{"formula": "NOClF4", "sg": "I4cm", "case": "at 4.5 GPa", "xc": "vdW-DF2", "volume [Å³/atom]": 12.9}